First-principles data

We ran PET-OMAD-S (machine-learned potential) on tetragonal Bi$_{2}$Ni$_{2}$Sr$_{3}$BaO$_{12}$ (P$\bar{4}$m2) and found that its Γ-point frequency of the computational cell's topmost phonon branch is 596.0 cm⁻¹.
When Mg2La4IrRh5Ga8 (Fmm2) is calculated with PET-OMAD-S (machine-learned potential) (remark: doubtful: it relaxed to a cell whose proportions differ from the given one's by over 8%), the Γ-point frequency of the computational cell's topmost phonon branch is 286.7 cm⁻¹ and the energy relative to the composition-weighted average of MgLa$_{2}$Ir$_{3}$Ga$_{4}$ and MgLa$_{2}$Rh$_{3}$Ga$_{4}$ in their P$\bar{4}$m2 forms is -2.965 meV/atom.
We ran PBEsol0 on monoclinic Pb$_{3}$CaGe$_{2}$O$_{8}$ (C2) and found that its Γ-point frequency of the computational cell's topmost phonon branch is 794.5 cm⁻¹.
When orthorhombic Al$_{2}$GaSc$_{3}$P$_{6}$ (C222) is calculated with PET-OMAD-S (machine-learned potential), the Γ-point frequency of the computational cell's topmost phonon branch is 487.2 cm⁻¹.
When Pd12TeSeS2 (Imm2, No. 44) is calculated with MACE-MPA-0 (machine-learned potential) (remark: doubtful: it relaxed to a cell whose proportions differ from the given one's by over 8%), the Γ-point frequency of the computational cell's topmost phonon branch is 299.9 cm⁻¹.
We ran MACE-MPA-0 (machine-learned potential) on orthorhombic VLaBaO$_{4}$ (Cmcm) and found that its Γ-point frequency of the computational cell's topmost phonon branch is 545.2 cm⁻¹.
When Ba3SiS3O2 (Cmm2) is calculated with PBEsol+D4, the Γ-point frequency of the computational cell's topmost phonon branch is 893.3 cm⁻¹.
When KNaAuAsO4 (I-4) is calculated with SevenNet-0 (machine-learned potential), the Γ-point frequency of the computational cell's topmost phonon branch is 717.8 cm⁻¹.
When Ti3CuAg2S8 (R-3m) is calculated with r2SCAN meta-GGA, the Γ-point frequency of the computational cell's topmost phonon branch is 379.6 cm⁻¹ and the energy relative to the composition-weighted average of Ti$_{3}$Cu$_{3}$S$_{8}$ and Ti$_{3}$Ag$_{3}$S$_{8}$ in their R$\bar{3}$m forms is 14.02 meV/atom.
When 1T-TiS$_{2}$ is calculated with r2SCAN+D3(BJ), the Γ-point frequency of the computational cell's topmost phonon branch is 383.1 cm⁻¹.
We ran PET-OMat-S (machine-learned potential) on orthorhombic Pb$_{8}$Se$_{3}$S$_{3}$Te$_{2}$ (F222) and found that its Γ-point frequency of the computational cell's topmost phonon branch is 176.2 cm⁻¹.
When tetragonal InAl$_{3}$La$_{4}$O$_{4}$ (I4mm) is calculated with MACE-MPA-0 (machine-learned potential), the Γ-point frequency of the computational cell's topmost phonon branch is 492.9 cm⁻¹ and the energy relative to the composition-weighted average of LaInO and LaAlO in their P4/nmm forms is 0.398 meV/atom.